Computed values

According to RPBE//rev-vdW-DF2, the reaction Sc(Me-amd)3(g) + 3 Al(CH3)3(g) → Al3Sc(s) + 3 CH3CHNCH3(g) + 9/2 C2H4(g) + 3 HCN(g) + 6 H2(g) (Me-amd: N,N'-dimethylacetamidinate) (remark: this method missed its lab check, putting depositions too far uphill) has a reaction free energy with each gas at 1 bar (300 °C) of 0.55 eV and a reaction free energy with each gas at 1 bar (400 °C) of -0.98 eV.
At the optB88-vdW//rev-vdW-DF2 level, the reaction Ni(PF3)4(g) + SiHCl3(g) + H2(g) → NiSi(s) + 4 PF3(g) + 3 HCl(g) (remark: this method missed its lab check, putting depositions too far uphill) shows a reaction free energy with each gas at 1 bar (200 °C) of 0.13 eV, a reaction free energy with each gas at 1 bar (300 °C) of -0.48 eV and a reaction free energy with each gas at 1 bar (400 °C) of -1.09 eV.
At the optB88-vdW//rev-vdW-DF2 level, Mo(PF$_3$)$_6$(g) + 2 SiH$_3$CH$_3$(g) → MoSi$_2$(s) + 6 PF$_3$(g) + 2 H$_2$(g) + 2 CH$_4$(g) (remark: this method missed its lab check, putting depositions too far uphill) shows a reaction free energy with each gas at 1 bar (200 °C) of -3.96 eV, a reaction free energy with each gas at 1 bar (300 °C) of -4.96 eV and a reaction free energy with each gas at 1 bar (400 °C) of -5.96 eV.
At the rev-vdW-DF2 level, the reaction Ru(Me-amd)2(CO)2(g) + SiH4(g) → Ru(s) + SiH3N(C(CH3)(NCH3))(CH3)(g) + CH3NHCHCH2(g) + CH2NH(g) + 2 CO(g) (Me-amd: N,N'-dimethylacetamidinate) (remark: this method missed its lab check, putting depositions too far uphill) shows a reaction free energy with each gas at 1 bar (200 °C) of 0.28 eV and a reaction free energy with each gas at 1 bar (300 °C) of -0.19 eV.